Simulation summary

| crystal | symmetry | system | method | magnetic moment of Co [μB] |
|---|---|---|---|---|
| rhodium aluminide | Pm-3m, #221 | substitutional cobalt on the rhodium site (Co_Rh) | RPBE on r2SCAN geometries | 0.3 |